{"formula": "Nb2Mo2CN3", "sg": "Pmm2, no. 25", "case": "constrained to the Ta2Nb2CN3 lattice", "xc": "optB88-vdW", "electronic DOS in a window of about ±0.2 eV centered on the Fermi energy [states/eV per atom]": 0.292}
{"formula": "SnSeTe", "sg": "P3m1, no. 156", "xc": "DFT (LDA)", "electronic DOS in a window of about ±0.2 eV centered on the Fermi energy [states/eV per atom]": 0.604, "average vF [10⁵ m/s]": 7.003}